DFT results

GGA-PBEsol run on CrCoB [#69], (110)-oriented surface, 3.5 Å film (remark: doubtful) finished: magnetization M = 0.32 μ_B/atom